At the binary-encounter-Bethe (BEB) theory on Hartree-Fock orbitals with an ωB97M-V threshold level, gaseous SiH(NH2) (name: amidohydridosilicon) (remark: not checked against measurements) shows a total electron impact ionisation cross-section at 70 eV of 6.60 Å², a total electron impact ionisation cross-section at 100 eV of 6.19 Å², a total electron impact ionisation cross-section at 200 eV of 4.67 Å², a total electron impact ionisation cross-section at 500 eV of 2.64 Å² and a total electron impact ionisation cross-section at 1000 eV of 1.58 Å².
According to r2SCAN, cubic aluminum (Al) in Fm-3m (in biaxial tension in (110), equal strains in the plane, free along its normal) (remark: not checked against measurements; in r2SCAN an instability sets in before the peak) has an ideal biaxial strength (first maximum of the true stress) of 12.6 GPa, a biaxial ε_eng at σ_peak of 18 % and an ideal strength normalized by the biaxial modulus of 0.076.